## P42/nmc tetragonal HfO2 containing 9.38% scandium and 9.38% vanadium on the metal sites, stress-free, Hf26Sc3V3O64 SQS supercell, one configuration
r2SCAN+rVV10 results
remark: the tetragonal cell is distorted, and is tetragonal only on average
Bader charge of Sc (average): 2.14 e
Bader charge of Hf (average): 2.74 e
Bader charge of V (average): 2.33 e
Bader charge of O (average): -1.32 e